Computed values

- ordered Cd2Ge0.5Si0.5O4 (P2/m), under biaxial strain of +1.6% in the (010) plane: evGW0@r2SCAN calculated energy band gap 1.9 eV
- Zr3TaC2N2 (R-3m), under biaxial strain of +2% in the (0001) plane: DFT (PBEsol) near-Fermi-level density of states (DOS, window half-width ≈ 0.2 eV) 0.300 states/eV per atom, strain energy per atom 14.73 meV atom⁻¹, average in-plane stress (tensile positive) 9.864 GPa
- Zn2Si2SbPAs2 (C2): hybrid DFT (HSE06) calculated energy band gap 1.5 eV
- WReS2Te2 (Cm), at 6 gigapascals: r2SCAN+D3(BJ)-ATM near-Fermi-level density of states (DOS, window half-width ≈ 0.4 eV) 0.185 states/eV per atom
- ordered HfCoSi0.5Ge1.5 (Amm2): hybrid DFT (HSE06) near-Fermi-level density of states (DOS, window half-width ≈ 0.2 eV) 0.307 states/eV per atom
- LiNi5 (R32), in the ferromagnetic phase: DFT (PBEsol) calculated energy band gap 0.0 eV
- Mo3B2 (P4/mbm): DFT (r2SCAN) formation energy per atom -0.4 eV atom⁻¹
- LaY2O4 (Cmcm), +1.5% biaxial strain in the (001) plane: DFT (r2SCAN) lattice parameter a 3.408 Å, lattice parameter b 11.38 Å, unit-cell edge length c 10.88 Å, ρ_calc 5.993 g/cc, mean nearest-neighbour distance 2.303 Å, shortest O nearest-neighbour distance 2.234 Å
- hexagonal lithium peroxide (P6_3/mmc), under biaxial strain of -4.5% in the (10-10) plane: DFT (PBEsol) (remark: doubtful) direction-averaged hole mass mh (harmonic mean) 1.719 m0
- MnZnF4 (Pnc2): PET-OMat-S (machine-learned potential) (remark: not the ground state) lowest zone-center optical phonon frequency (negative if imaginary) 94.78 cm-1
- PdBr2 (Pa-3): DFT (LDA) near-Fermi-level density of states (DOS, window half-width ≈ 0.4 eV) 0.603 states/eV per atom
- Pt3PdTe8 (R-3m): BEEF-vdW formation energy per atom -0.3 eV atom⁻¹